Computed values

With PBEsol, we obtain for monoclinic Ac1 Bi1 Rb2 S4 (P2/m, monoclinic) a wavenumber of the lowest-lying optical phonon at the Brillouin zone centre (negative if imaginary) of 20.52 1/cm, a mean clamped-ion dielectric constant of 5.830 and a directionally averaged long-wavelength refractive index of 2.415.
Calculations on tetragonal Al5 Cu1 Y1 (P4/mmm, tetragonal) with PBEsol (remark: without LO-TO splitting) yield an ω_max(Γ) of 337 1/cm.
Calculations on monoclinic Hf1 S2 Se2 Zr1 (C2/m, monoclinic) with rVV10 yield an E_form of -1.49 eV/atom.
With LDA, we obtain for L12 Ni3Ge (+0.8% uniaxial deformation along [111]) (remark: without LO-TO splitting) an ω_max(Γ) of 306 1/cm.
Calculations on monoclinic Cu2 Ga2 Se1 Te3 (C2, monoclinic) with PBEsol yield a v_t (polycrystal) of 2.137 km/s and a Θ_D (elastic) of 241.7 K.
With PET-OMAD-S (machine-learned potential), we obtain for monoclinic Al2 Li2 S1 Se3 (C2, monoclinic) a wavenumber of the lowest-lying optical phonon at the Brillouin zone centre (negative if imaginary) of 76.20 1/cm.
Calculations on triclinic Ga2 S3 Sb2 Se2 Te1 (P1, triclinic) with evGW@r²SCAN yield a calculated electronic band gap of 2.46 eV.
Calculations on monoclinic Ba2 Bi1 Nb1 O6 (C2/m, monoclinic) with PBEsol yield a Θ_D (elastic) of 330.5 K.